First-principles data

compound, symmetry, system, method, result
LaCoC(010) slab, P2₁/c, 9.3 Å thick, HSE06, vacuum work function 2.5 eV
actinium, Fm-3m, -, PBEsol, DOS near EF (about ±0.4 eV) 1.584 states/eV per atom; Voigt–Reuss–Hill shear modulus 16.29 GPa; polycrystalline Young's modulus (Hill) 40.29 GPa; single-crystal elastic constant C11 39.65 GPa; single-crystal elastic constant C12 18.42 GPa; single-crystal elastic constant C44 21.71 GPa
fcc ruthenium monohydride(110) slab, -, 7.0 Å thick, LDA, DOS near EF (about ±0.2 eV) 0.879 states/eV per atom
La₃Pt₂AuIn₃, P-62m, -, r2SCAN+rVV10+SOC, DOS near EF (about ±0.4 eV) 0.571 states/eV per atom